1. reaction Mo(Cp)* → Mo(cyclo[CCHCHCHCH])* + H* on Mo(111): harmonic transition-state theory on rev-vdW-DF2 (remark: this method missed its lab check on barriers) log10 of the forward rate constant in s⁻¹ (200 °C) 1.3, log10 of the forward rate constant in s⁻¹ (300 °C) 3.3, log10 of the forward rate constant in s⁻¹ (400 °C) 4.7, log10 of the backward rate constant in s⁻¹ (300 °C, per site at unit coverages) 4.3
2. reaction Al(hfac)* → Al* + hfac* on Ru(0001), hfac: hexafluoroacetylacetonate: harmonic transition-state theory on RPBE//rev-vdW-DF2 log10 of the forward rate constant in s⁻¹ (200 °C) -1.6, log10 of the forward rate constant in s⁻¹ (300 °C) 1.1, log10 of the forward rate constant in s⁻¹ (400 °C) 2.9, log10 of the backward rate constant in s⁻¹ (300 °C, per site at unit coverages) 9.8